DFT results

Crystal & Space group & Case & Method & Result \\
\hline
Ti5Co6Ni & Immm & - & r2SCAN & density of states N(E) averaged over approximately EF ± 0.4 eV 0.732 states/eV per atom \\
Sc4Ru2NiGa & R-3m & neutral Ga vacancy, 32-atom cell & vdW-DF3-opt1 & density of states N(E) averaged over approximately EF ± 0.4 eV 0.560 states/eV per atom \\
TaIrCu3Ni & R3m & - & HSE06 & density of states N(E) averaged over approximately EF ± 0.4 eV 0.408 states/eV per atom; polycrystalline shear modulus in the Voigt-Reuss-Hill approximation 86.80 GPa; modulus of elasticity (Hill average) 231.3 GPa; max. Γ phonon freq. (computed cell) 406.8 cm^-1; excess enthalpy over a mechanical mixture of F-43m TaIrCu4 and F-43m TaIrNi4 28.43 meV per atom; νH 0.332 \\
PdGeS4 & P2/m & - & rev-vdW-DF2 & density of states N(E) averaged over approximately EF ± 0.4 eV 0.135 states/eV per atom \\
Ti2RhCuAl8 & P4/mmm & Si substituting for Al (next to 5 Al, 2 Rh and 2 Ti), 1 in 16 & BLYP & density of states N(E) averaged over approximately EF ± 0.4 eV 0.479 states/eV per atom \\
GaAl2N2P & P3m1 & neutral native P interstitial, 24-atom cell & HISS & density of states N(E) averaged over approximately EF ± 0.4 eV 0.052 states/eV per atom \\
Ga4PSb3 & R3m & In dopant on a Ga site (site 1 of 4), 1 in 16 & LDA & density of states N(E) averaged over approximately EF ± 0.4 eV 0.070 states/eV per atom \\
MgTaRuCo & F-43m & - & r2SCAN & density of states N(E) averaged over approximately EF ± 0.4 eV 0.232 states/eV per atom \\
SrYIr4 & F-43m & Zr dopant on an Y site, 1 in 4 & mBEEF & density of states N(E) averaged over approximately EF ± 0.4 eV 0.750 states/eV per atom \\
Nb5Se4 & I4/m & - & r²SCAN+SOC & density of states N(E) averaged over approximately EF ± 0.4 eV 0.516 states/eV per atom \\
LaRh4Ge2 & P42/mnm & neutral Rh vacancy, 28-atom cell & HSE06 & density of states N(E) averaged over approximately EF ± 0.4 eV 0.506 states/eV per atom \\
RuCo3Ni3Zn & Fmm2 & - & PBEsol & density of states N(E) averaged over approximately EF ± 0.4 eV 1.353 states/eV per atom; near-EF spin polarization -15.80 %; largest single-site spin moment (m_max) 1.411 μB; excess enthalpy over a mechanical mixture of P4/mmm RuNi6Zn and P4/mmm RuCo6Zn 4.131 meV per atom \\
Nb2CrMn & P4/mmm & neutral Mn vacancy, 32-atom cell & r2SCAN & density of states N(E) averaged over approximately EF ± 0.4 eV 0.788 states/eV per atom \\
Nb16CuPt & Cmmm & - & HSE06 & density of states N(E) averaged over approximately EF ± 0.4 eV 0.786 states/eV per atom \\
ScAg5 & P4/mmm & Cu dopant on an Ag site (next to 10 Ag), 1 in 20 & PBEsol & density of states N(E) averaged over approximately EF ± 0.4 eV 0.443 states/eV per atom \\
MnNi4Si5Ge & Cm & - & r2SCAN & density of states N(E) averaged over approximately EF ± 0.4 eV 0.342 states/eV per atom; near-EF spin polarization -10.51 %; largest single-site spin moment (m_max) 4.023 μB; excess enthalpy over a mechanical mixture of I-42m MnNi4Ge6 and I-42m MnNi4Si6 4.503 meV per atom \\
Sc4SnBiN2 & P-6m2 & neutral Bi on the Sn site, 32-atom cell & HSEsol & density of states N(E) averaged over approximately EF ± 0.4 eV 0.396 states/eV per atom \\
Sr2CoAuN & P4/mmm & Ag dopant on an Au site, 1 in 6 & HSE06 & density of states N(E) averaged over approximately EF ± 0.4 eV 0.364 states/eV per atom \\
TiMnPd6 & P4/mmm & neutral Ti vacancy, 32-atom cell & GAM & density of states N(E) averaged over approximately EF ± 0.4 eV 0.863 states/eV per atom; near-EF spin polarization -1.80 %; net μ_spin per cell 18.25 μB; largest single-site spin moment (m_max) 4.164 μB \\
CeAgAs2 & P4/nmm & neutral Ag on the As site (next to 4 Ag and 4 Ce), 32-atom cell & PBEsol & density of states N(E) averaged over approximately EF ± 0.4 eV 2.132 states/eV per atom; near-EF spin polarization 41.05 %; largest single-site spin moment (m_max) 0.510 μB \\
Ba3SbO6 & R-3 & - & rev-vdW-DF2 & density of states N(E) averaged over approximately EF ± 0.4 eV 0.895 states/eV per atom \\
Zr6PtPd & Pm-3 & neutral Zr-on-Pd antisite, 32-atom cell & r²SCAN+rVV10 & density of states N(E) averaged over approximately EF ± 0.4 eV 1.101 states/eV per atom \\
Ba2Pd4ZnIn3 & C222 & neutral Pd vacancy (site 2 of 3), 30-atom cell & PBEsol & density of states N(E) averaged over approximately EF ± 0.4 eV 0.532 states/eV per atom \\
Pd2NiPt3Si4 & Amm2 & - & r2SCAN & density of states N(E) averaged over approximately EF ± 0.4 eV 0.158 states/eV per atom; polycrystalline shear modulus in the Voigt-Reuss-Hill approximation 43.11 GPa; modulus of elasticity (Hill average) 120.5 GPa; excess enthalpy over a mechanical mixture of P4/mbm PdNi2Si2 and P4/mbm PdPt2Si2 15.41 meV per atom; νH 0.398; polycrystalline longitudinal sound velocity 4.673 km/s \\